Simulation summary

cubic ZnTe, interstitial oxygen diffusion, path: the lowest for long-range travel, charge -2 by DFT (PBEsol) (remark: not checked against measurements) → minimum eigenvalue of ΔP_ij = P_ij(saddle) − ⟨P_ij(ground state)⟩, averaged over orientations, P being the elastic dipole tensor (positive for expansion) -9.9 eV, ΔP_2 (ΔP_1 ≤ ΔP_2 ≤ ΔP_3), principal values of the saddle-point elastic dipole minus the orientation-averaged ground-state dipole, positive = expansive -6.8 eV, highest principal value of the activation elastic dipole tensor (saddle point minus orientation-averaged ground state, positive for expansion) 5.1 eV
tetragonal rutile SnO2, interstitial vanadium diffusion, path: the lowest for long-range travel along one line, charge +4 by DFT (PBEsol) (remark: the supercell may bias an open shell's anisotropy; not checked against measurements) → minimum eigenvalue of ΔP_ij = P_ij(saddle) − ⟨P_ij(ground state)⟩, averaged over orientations, P being the elastic dipole tensor (positive for expansion) 3.5 eV, ΔP_2 (ΔP_1 ≤ ΔP_2 ≤ ΔP_3), principal values of the saddle-point elastic dipole minus the orientation-averaged ground-state dipole, positive = expansive 4.4 eV, highest principal value of the activation elastic dipole tensor (saddle point minus orientation-averaged ground state, positive for expansion) 4.4 eV
Si2N2O (Cmc21, #36), interstitial gold diffusion, path: the lowest for long-range travel along one line, charge +1 by DFT (PBEsol) (remark: not checked against measurements) → minimum eigenvalue of ΔP_ij = P_ij(saddle) − ⟨P_ij(ground state)⟩, averaged over orientations, P being the elastic dipole tensor (positive for expansion) 1.1 eV, ΔP_2 (ΔP_1 ≤ ΔP_2 ≤ ΔP_3), principal values of the saddle-point elastic dipole minus the orientation-averaged ground-state dipole, positive = expansive 3.7 eV, highest principal value of the activation elastic dipole tensor (saddle point minus orientation-averaged ground state, positive for expansion) 8.7 eV
θ-Al2O3 (C2/m, #12), diffusion of aluminum-site hafnium via aluminum vacancies, path: the lowest for long-range travel along one line, charge -2 by r2SCAN meta-GGA (remark: a rival form or path lies close; not checked against measurements) → minimum eigenvalue of ΔP_ij = P_ij(saddle) − ⟨P_ij(ground state)⟩, averaged over orientations, P being the elastic dipole tensor (positive for expansion) -5.0 eV, ΔP_2 (ΔP_1 ≤ ΔP_2 ≤ ΔP_3), principal values of the saddle-point elastic dipole minus the orientation-averaged ground-state dipole, positive = expansive 1.0 eV, highest principal value of the activation elastic dipole tensor (saddle point minus orientation-averaged ground state, positive for expansion) 4.5 eV
cubic Sc2O3 (Ia-3, #206), diffusion of scandium-site lanthanum via scandium vacancies, path: the lowest for long-range travel, charge -3 by HSE06 hybrid DFT (remark: a rival form or path lies close; not checked against measurements) → minimum eigenvalue of ΔP_ij = P_ij(saddle) − ⟨P_ij(ground state)⟩, averaged over orientations, P being the elastic dipole tensor (positive for expansion) -8.5 eV, ΔP_2 (ΔP_1 ≤ ΔP_2 ≤ ΔP_3), principal values of the saddle-point elastic dipole minus the orientation-averaged ground-state dipole, positive = expansive -7.2 eV, highest principal value of the activation elastic dipole tensor (saddle point minus orientation-averaged ground state, positive for expansion) 3.1 eV
alpha-quartz GeO2 (P3121, #152), interstitial palladium diffusion, path: the lowest for long-range travel along one line, charge +2 by r2SCAN meta-GGA (remark: a rival form or path lies close; not checked against measurements) → minimum eigenvalue of ΔP_ij = P_ij(saddle) − ⟨P_ij(ground state)⟩, averaged over orientations, P being the elastic dipole tensor (positive for expansion) 0.6 eV, ΔP_2 (ΔP_1 ≤ ΔP_2 ≤ ΔP_3), principal values of the saddle-point elastic dipole minus the orientation-averaged ground-state dipole, positive = expansive 1.2 eV, highest principal value of the activation elastic dipole tensor (saddle point minus orientation-averaged ground state, positive for expansion) 6.0 eV
HfSiO4 (I41/amd, #141), interstitial platinum diffusion, path: the lowest for long-range travel along one line, charge +2 by DFT (PBEsol) (remark: not checked against measurements) → minimum eigenvalue of ΔP_ij = P_ij(saddle) − ⟨P_ij(ground state)⟩, averaged over orientations, P being the elastic dipole tensor (positive for expansion) -3.3 eV, ΔP_2 (ΔP_1 ≤ ΔP_2 ≤ ΔP_3), principal values of the saddle-point elastic dipole minus the orientation-averaged ground-state dipole, positive = expansive 0.4 eV, highest principal value of the activation elastic dipole tensor (saddle point minus orientation-averaged ground state, positive for expansion) 2.6 eV
CaF2 (calcium fluoride) (Fm-3m, #225), interstitial chlorine diffusion, path: the lowest for long-range travel, charge +1 by DFT (PBEsol) (remark: not checked against measurements) → minimum eigenvalue of ΔP_ij = P_ij(saddle) − ⟨P_ij(ground state)⟩, averaged over orientations, P being the elastic dipole tensor (positive for expansion) -5.5 eV, ΔP_2 (ΔP_1 ≤ ΔP_2 ≤ ΔP_3), principal values of the saddle-point elastic dipole minus the orientation-averaged ground-state dipole, positive = expansive -1.1 eV, highest principal value of the activation elastic dipole tensor (saddle point minus orientation-averaged ground state, positive for expansion) -0.1 eV
3C-SiC (F-43m), Se migration by the vacancy mechanism, path: the lowest for long-range travel, on Si's site, paired with a vacancy of Si, charge +1 by HSE06 hybrid DFT (remark: not checked against measurements) → minimum eigenvalue of ΔP_ij = P_ij(saddle) − ⟨P_ij(ground state)⟩, averaged over orientations, P being the elastic dipole tensor (positive for expansion) 3.5 eV, ΔP_2 (ΔP_1 ≤ ΔP_2 ≤ ΔP_3), principal values of the saddle-point elastic dipole minus the orientation-averaged ground-state dipole, positive = expansive 18.7 eV, highest principal value of the activation elastic dipole tensor (saddle point minus orientation-averaged ground state, positive for expansion) 23.9 eV
wurtzite ZnO, diffusion of zinc-site beryllium via zinc vacancies, path: the lowest for long-range travel, charge -2 by HSE06 hybrid DFT (remark: a rival form or path lies close; not checked against measurements) → minimum eigenvalue of ΔP_ij = P_ij(saddle) − ⟨P_ij(ground state)⟩, averaged over orientations, P being the elastic dipole tensor (positive for expansion) 6.1 eV, ΔP_2 (ΔP_1 ≤ ΔP_2 ≤ ΔP_3), principal values of the saddle-point elastic dipole minus the orientation-averaged ground-state dipole, positive = expansive 7.3 eV, highest principal value of the activation elastic dipole tensor (saddle point minus orientation-averaged ground state, positive for expansion) 9.6 eV
periclase (MgO), interstitial sulfur diffusion, path: the lowest for long-range travel, charge 0 by DFT (PBEsol) (remark: a rival form or path lies close; not checked against measurements) → minimum eigenvalue of ΔP_ij = P_ij(saddle) − ⟨P_ij(ground state)⟩, averaged over orientations, P being the elastic dipole tensor (positive for expansion) -9.4 eV, ΔP_2 (ΔP_1 ≤ ΔP_2 ≤ ΔP_3), principal values of the saddle-point elastic dipole minus the orientation-averaged ground-state dipole, positive = expansive -3.0 eV, highest principal value of the activation elastic dipole tensor (saddle point minus orientation-averaged ground state, positive for expansion) 12.4 eV
zinc-blende InP (F-43m), Sb migration by the interstitial mechanism, path: the lowest for long-range travel, charge +3 by DFT (PBEsol) (remark: a rival form or path lies close; the same calculation in r2SCAN missed its lab check) → minimum eigenvalue of ΔP_ij = P_ij(saddle) − ⟨P_ij(ground state)⟩, averaged over orientations, P being the elastic dipole tensor (positive for expansion) -5.1 eV, ΔP_2 (ΔP_1 ≤ ΔP_2 ≤ ΔP_3), principal values of the saddle-point elastic dipole minus the orientation-averaged ground-state dipole, positive = expansive -4.5 eV, highest principal value of the activation elastic dipole tensor (saddle point minus orientation-averaged ground state, positive for expansion) 5.1 eV
zinc-blende BN, interstitial vanadium diffusion, path: the lowest for long-range travel, charge +2 by DFT (PBEsol) (remark: a change of spin could lower the barrier; a rival form or path lies close; not checked against measurements) → minimum eigenvalue of ΔP_ij = P_ij(saddle) − ⟨P_ij(ground state)⟩, averaged over orientations, P being the elastic dipole tensor (positive for expansion) -11.3 eV, ΔP_2 (ΔP_1 ≤ ΔP_2 ≤ ΔP_3), principal values of the saddle-point elastic dipole minus the orientation-averaged ground-state dipole, positive = expansive -2.7 eV, highest principal value of the activation elastic dipole tensor (saddle point minus orientation-averaged ground state, positive for expansion) 2.8 eV
C (Fd-3m), Te migration by the vacancy mechanism, path: the lowest for long-range travel, on C's site, paired with a vacancy of C, charge 0 by r2SCAN meta-GGA (remark: depends on the cell's size; this method missed its lab check) → minimum eigenvalue of ΔP_ij = P_ij(saddle) − ⟨P_ij(ground state)⟩, averaged over orientations, P being the elastic dipole tensor (positive for expansion) -39.4 eV, ΔP_2 (ΔP_1 ≤ ΔP_2 ≤ ΔP_3), principal values of the saddle-point elastic dipole minus the orientation-averaged ground-state dipole, positive = expansive 26.2 eV, highest principal value of the activation elastic dipole tensor (saddle point minus orientation-averaged ground state, positive for expansion) 42.0 eV
bcc Nb, diffusion of niobium-site vanadium via niobium vacancies, path: the lowest for long-range travel by DFT (PBEsol) (remark: an unconfirmed saddle; this method missed its lab check) → minimum eigenvalue of ΔP_ij = P_ij(saddle) − ⟨P_ij(ground state)⟩, averaged over orientations, P being the elastic dipole tensor (positive for expansion) -3.2 eV, ΔP_2 (ΔP_1 ≤ ΔP_2 ≤ ΔP_3), principal values of the saddle-point elastic dipole minus the orientation-averaged ground-state dipole, positive = expansive 3.7 eV, highest principal value of the activation elastic dipole tensor (saddle point minus orientation-averaged ground state, positive for expansion) 3.7 eV
cubic Y2O3 (Ia-3), Fe migration by the interstitial mechanism, path: the lowest for long-range travel, charge 0 by HSE06 hybrid DFT (remark: a rival form or path lies close; the supercell may bias an open shell's anisotropy; not checked against measurements) → minimum eigenvalue of ΔP_ij = P_ij(saddle) − ⟨P_ij(ground state)⟩, averaged over orientations, P being the elastic dipole tensor (positive for expansion) -5.2 eV, ΔP_2 (ΔP_1 ≤ ΔP_2 ≤ ΔP_3), principal values of the saddle-point elastic dipole minus the orientation-averaged ground-state dipole, positive = expansive 3.9 eV, highest principal value of the activation elastic dipole tensor (saddle point minus orientation-averaged ground state, positive for expansion) 5.6 eV
wurtzite BeO (P63mc, #186), interstitial boron diffusion, path: the lowest for long-range travel, charge +3 by DFT (PBEsol) (remark: depends on the cell's size; not checked against measurements) → minimum eigenvalue of ΔP_ij = P_ij(saddle) − ⟨P_ij(ground state)⟩, averaged over orientations, P being the elastic dipole tensor (positive for expansion) 6.7 eV, ΔP_2 (ΔP_1 ≤ ΔP_2 ≤ ΔP_3), principal values of the saddle-point elastic dipole minus the orientation-averaged ground-state dipole, positive = expansive 9.8 eV, highest principal value of the activation elastic dipole tensor (saddle point minus orientation-averaged ground state, positive for expansion) 12.8 eV
zinc-blende AlAs, interstitial gold diffusion, path: the lowest for long-range travel, charge +1 by HSE06 hybrid DFT (remark: a rival form or path lies close; not checked against measurements) → minimum eigenvalue of ΔP_ij = P_ij(saddle) − ⟨P_ij(ground state)⟩, averaged over orientations, P being the elastic dipole tensor (positive for expansion) -2.2 eV, ΔP_2 (ΔP_1 ≤ ΔP_2 ≤ ΔP_3), principal values of the saddle-point elastic dipole minus the orientation-averaged ground-state dipole, positive = expansive -1.3 eV, highest principal value of the activation elastic dipole tensor (saddle point minus orientation-averaged ground state, positive for expansion) -1.3 eV
cubic BAs (F-43m), Al migration by the interstitial mechanism, path: the lowest for long-range travel, charge +3 by r2SCAN meta-GGA (remark: not checked against measurements) → minimum eigenvalue of ΔP_ij = P_ij(saddle) − ⟨P_ij(ground state)⟩, averaged over orientations, P being the elastic dipole tensor (positive for expansion) -1.9 eV, ΔP_2 (ΔP_1 ≤ ΔP_2 ≤ ΔP_3), principal values of the saddle-point elastic dipole minus the orientation-averaged ground-state dipole, positive = expansive 6.8 eV, highest principal value of the activation elastic dipole tensor (saddle point minus orientation-averaged ground state, positive for expansion) 6.8 eV
anatase TiO2 (I41/amd, #141), interstitial zinc diffusion, path: the lowest for long-range travel, charge +2 by r2SCAN meta-GGA (remark: not checked against measurements) → minimum eigenvalue of ΔP_ij = P_ij(saddle) − ⟨P_ij(ground state)⟩, averaged over orientations, P being the elastic dipole tensor (positive for expansion) -6.8 eV, ΔP_2 (ΔP_1 ≤ ΔP_2 ≤ ΔP_3), principal values of the saddle-point elastic dipole minus the orientation-averaged ground-state dipole, positive = expansive 4.0 eV, highest principal value of the activation elastic dipole tensor (saddle point minus orientation-averaged ground state, positive for expansion) 6.6 eV
rock-salt TaC, diffusion of tantalum-site tungsten via tantalum vacancies, path: the lowest for long-range travel by RPBE (remark: a rival form or path lies close; not checked against measurements) → minimum eigenvalue of ΔP_ij = P_ij(saddle) − ⟨P_ij(ground state)⟩, averaged over orientations, P being the elastic dipole tensor (positive for expansion) 3.8 eV, ΔP_2 (ΔP_1 ≤ ΔP_2 ≤ ΔP_3), principal values of the saddle-point elastic dipole minus the orientation-averaged ground-state dipole, positive = expansive 11.0 eV, highest principal value of the activation elastic dipole tensor (saddle point minus orientation-averaged ground state, positive for expansion) 34.4 eV